tetragonal LaCoC2 (P41), Rh_Co defect, x_Rh = 12.5%
functional: r2SCAN meta-GGA
cell parameter a: 3.878 Å
c lattice constant: 14.57 Å
avg. dopant–NN distance (4 neighbors): 2.138 Å
ΔV/V (per-atom volumes): 1.513 %

tetragonal Fe6PtPdNi2 (110) surface (P4mm), slab thickness = 7.5 Å
functional: HSEsol
theoretical electronic band gap: 0.00 eV

tetragonal WFe5Al4 (101) surface (P4/mmm), slab thickness = 11.3 Å
functional: DFT (PBEsol)
work function Φ: 4.23 eV

fergusonite YNbO4 (C2/c), Na substituting for Nb, 1 in 4
functional: HSE06 hybrid DFT
cell parameter a: 7.713 Å
lattice constant b: 11.18 Å
c lattice constant: 5.388 Å
avg. dopant–NN distance (4 neighbors): 2.231 Å
ΔV/V (per-atom volumes): 4.118 %

Bi2O2Se (I4/mmm), Be substituting for Bi, 1 in 10
functional: r2SCAN meta-GGA
remark: doubtful: the moment doesn't fit the electron count, so bands are partly filled on this k-mesh
cell spin magnetic moment: 0.750 μ_B
maximum local spin moment: 0.139 μ_B

rhombohedral BaNiCu2 (R-3m), Fe_Cu defect, site fraction 1/16
functional: r2SCAN+rVV10
density of states within about 0.4 eV of the Fermi energy: 0.585 states/eV per atom
near-E_F spin polarization: -3.23 %
cell spin magnetic moment: 3.431 μ_B
maximum local spin moment: 2.967 μ_B

monoclinic Mo2SSe2Te (Cm), freestanding sheet, 1 layer thick
functional: HSE06+D3
mean nearest-neighbor separation: 2.474 Å
separation of the outermost nuclei along the surface normal: 3.572 Å
cell parameter a: 3.288 Å
lattice constant b: 5.666 Å

orthorhombic In3Ga5P8 (Amm2), Li_i^{×} defect, 32-atom cell, μ_i = μ_i(pure element)
functional: AM05
remark: doubtful: it includes the strain energy of another functional's geometry
E_form: 0.58 eV

orthorhombic Cu2SiSSe2 (100) surface (Cmc21), slab thickness = 5.7 Å
functional: GW (G0W0 from r2SCAN)
theoretical E_g^dir: 3.117 eV

trigonal Ba3Hf2VO9 (P-3m1)
functional: r2SCAN meta-GGA
cell parameter a: 5.785 Å
c lattice constant: 7.108 Å

hexagonal Rh2Zn4GeSi (P-6m2), Au_Rh defect (next to 3 Ge and 8 Zn), site fraction 1/8
functional: TM
density of states within about 0.4 eV of the Fermi energy: 0.187 states/eV per atom

orthorhombic SrPdSe2 (Cmcm)
functional: B1WC
theoretical electronic band gap: 1.19 eV

orthorhombic Ca3InNSb2 (Immm)
functional: DFT (PBEsol)
density of states within about 0.4 eV of the Fermi energy: 0.163 states/eV per atom

M-yttrium tantalate (C2/c), Te_Ta defect, site fraction 1/4
functional: HSE06 hybrid DFT
theoretical HOMO-LUMO energy gap ΔE_HL: 1.365 eV
cell spin magnetic moment: 1 μ_B
maximum local spin moment: 0.188 μ_B

ScZrRuCo (P4mm), (110) surface, 4.5 Å film
functional: HSE06 hybrid DFT
remark: doubtful: it includes the strain energy of another functional's geometry
E_surf: 2.12 J m⁻²

Y4CSn2 (I4/mmm), (100) surface, 4.7 Å film
functional: HISS
ionization potential (IP): 3.30 eV